Computed values

- rocksalt lanthanum nitride: PET-OMAD-S (machine-learned potential) ΔHf -1.15 eV atom⁻¹ [lab value: formation enthalpy = -72 kcal/mol (NaCl type)]
- HgInO2 (P63/mmc): PBEsol calculated density 9.110 g/cc, average nearest-neighbour interatomic distance 2.215 Å, a-axis length 3.287 Å, cell length c 13.54 Å, average distance from the Hg site to its 2 nearest neighbors 2.296 Å
- Si3CO8 (C2): MACE-MPA-0 (machine-learned potential) cell volume per atom 12.3 A^3/atom
- In3GaAs4 (P-43m), on the lattice of In3GaP4: MACE-MPA-0 (machine-learned potential) (remark: without LO-TO splitting) highest-frequency Γ mode without LO–TO splitting 265 cm⁻¹
- FeCoNi (Imm2): LDA cell volume per atom 10.2 A^3/atom
- YHfCoNi (Pmc2_1), +2.4% [100] uniaxial strain: PBE distance from nickel to the furthest atom in its first coordination sphere 2.827 Å, mean lateral strain ε_lat -1.110 %
- Hf3CN2 (P-3m1), -1% [0001] uniaxial strain: LDA cell volume per atom 11.4 A^3/atom
- Cd5ZnTe6 (P3m1), biaxially strained by +2.25% in the (11-20) plane: bond-order (force field) cell volume per atom 33.8 A^3/atom